Simulation summary

crystal, symmetry, case, functional, remark, formation energy for E_F in the middle of the band gap [eV]
YIn3S6, "P21/m, No. 11", "iron-for-indium substitution (Fe_In), 2e site at (0.98, 0.25, 0.7), most favorable growth conditions for the defect", r2SCAN with HSE06 band edges, further charges may be stable, 0.59